According to r2SCAN ΔSCF on r2SCAN+rVV10 geometries, an Al atom (bonded to 3 O, and to O of the surface) of intact adsorbed Al(OiPr)3 on hydroxylated α-Al2O3(0001), with 15.3 bridging OH per nm² (coverage 0.73 per nm²) (remark: its lab check passed, but had no case like this; its calibration, in a metal, may not carry over) has a core-level Al 2p3/2 binding energy (from the vacuum level of the adsorbate-free surface, calibrated to one measured line) of 78.23 eV.
At the PBEsol ΔSCF on r2SCAN+rVV10 geometries level, a surface Al atom (bonded to 9 Al, and to F of the adsorbate; 0.3 Å above the adsorbate-free surface's top heavy atom; one of 3 alike) beside intact adsorbed MoF6 on clean Al(111) surface (adsorbed at a surface density of 0.91 × 10¹⁴ per cm²) (remark: its lab check passed, but had no case like this; at best metastable, as a reacted form is lower) shows a core-level Al 2p3/2 binding energy (from the Fermi level, calibrated to one measured line) of 73.16 eV and a core-level Al 2p3/2 binding-energy shift (relative to the substrate's own line) of 0.52 eV.
At the r2SCAN ΔSCF on r2SCAN+rVV10 geometries level, a surface Al atom (bonded to 3 N, and to Cl of the adsorbate; 0.1 Å below the adsorbate-free surface's top heavy atom) beside intact adsorbed Cl2 on AlN(10-10) (clean surface) (adsorbed at a surface density of 1.08 × 10¹⁴ per cm²) (remark: its lab check passed, but had no case like this; its calibration, in a metal, may not carry over; at best metastable, as a reacted form is lower) shows a core-level Al 2p3/2 binding energy (from the vacuum level of the adsorbate-free surface, calibrated to one measured line) of 78.37 eV.